| crystal | system | functional | remark | result |
|---|---|---|---|---|
| gaseous BMeF2 | name: difluoro(methyl)borane | CCSD(T)//ωB97X-D3(BJ) | - | vertical ionization energy 13.29 eV |
| gaseous SiBr(NMe2)2 | name: bromobis(dimethylamido)silicon | r2SCAN-D4//ωB97X-D3(BJ) | not checked against measurements | vertical ionization energy 7.08 eV; adiabatic IE 5.90 eV; EA_vert 0.64 eV; adiabatic EA 1.57 eV; negative-ion vertical detachment energy 2.48 eV |
| gaseous BF2(OH2) | name: aquadifluoroboron | PBE0-D3(BJ)//ωB97X-D3(BJ) | not checked against measurements | vertical ionization energy 8.20 eV; adiabatic IE 5.81 eV; EA_vert 0.03 eV; adiabatic electron affinity EA_ad (anion fragments into a weakly bound complex) 1.40 eV; negative-ion vertical detachment energy (ion made up of loosely held fragments) 2.21 eV |
| gaseous Pt(MeCp)Me3 | name: trimethyl(methylcyclopentadienyl)platinum | ωB97M-V//ωB97X-D3(BJ) | not checked against measurements | vertical ionization energy 7.90 eV; adiabatic IE 7.54 eV; adiabatic electron affinity (AEA) for forming the rearranged anion 0.23 eV; anion VDE (rearranged anion structure) 2.95 eV |
| gaseous GaH3(SMe2) | name: (dimethyl sulfide)trihydridogallium | B2GP-PLYP-D3(BJ)//ωB97X-D3(BJ) | not checked against measurements | vertical ionization energy 9.86 eV |
| gaseous CH2ClCH2Cl | name: 1,2-dichloroethane | r2SCAN-D4//ωB97X-D3(BJ) | this method's mean absolute error is over its lab check's limit | vertical ionization energy 10.53 eV |
| gaseous GeCl2(thf) | name: dichloro(tetrahydrofuran)germanium | ωB97M-V//ωB97X-D3(BJ) | not checked against measurements | vertical ionization energy 9.18 eV; adiabatic IE 8.46 eV; adiabatic electron affinity EA_ad (anion fragments into a weakly bound complex) 0.95 eV; negative-ion vertical detachment energy (ion made up of loosely held fragments) 1.89 eV |
| gaseous BMeI2 | name: diiodo(methyl)borane | ωB97M-V//ωB97X-D3(BJ) | - | vertical ionization energy 9.31 eV |
| gaseous CH3CHF | name: 1-fluoroethyl radical | PBE0-D3(BJ)//ωB97X-D3(BJ) | not checked against measurements | vertical ionization energy 8.62 eV; negative-ion vertical detachment energy 0.71 eV |
| gaseous InMe2Et | name: ethyldimethylindium | PBE0-D3(BJ)//ωB97X-D3(BJ) | not checked against measurements | vertical ionization energy 8.41 eV; adiabatic IE 7.43 eV; adiabatic EA 0.27 eV; negative-ion vertical detachment energy 0.99 eV |
| gaseous BH2(iPr) | name: isopropylborane | r2SCAN-D4//ωB97X-D3(BJ) | this method's mean absolute error is over its lab check's limit | vertical ionization energy 10.31 eV |
| gaseous NbOCl3 | name: trichlorooxoniobium | CCSD(T)//ωB97X-D3(BJ) | not checked against measurements | vertical ionization energy 12.14 eV; adiabatic IE 11.83 eV; EA_vert 1.55 eV; adiabatic EA 2.17 eV; negative-ion vertical detachment energy 2.58 eV |